compound & symmetry & theory & ΔH$_f$ [eV atom⁻¹] \\
\hline
triclinic Pb$_7$PtCr$_8$O$_{32}$ & P1, #1 & DFT (r2SCAN) & -1.68 \\